Calculated properties

compound & space group & system & method & result \\
\hline
L12 Al$_{3}$Ti & Pm-3m & (111) slab, 4.6 Å film & BLYP & WF 3.95 eV \\
rhombohedral In$_{2}$Zn$_{3}$Se$_{6}$ & R3 & - & GGA-PBEsol & formation enthalpy -0.59 eV/atom \\
tetragonal Cu$_{3}$Ni & P4/mmm & neutral $\mathrm{v_{Ni}}$ defect, 32-atom cell & r²SCAN & average outward movement of the atoms coordinating the defect site -0.019 Å; maximum host-atom displacement 0.038 Å \\
Pd4AgSn & C2/m & - & GGA-PBEsol & lowest optical phonon frequency at Γ (imaginary shown as negative) 103.1 1/cm \\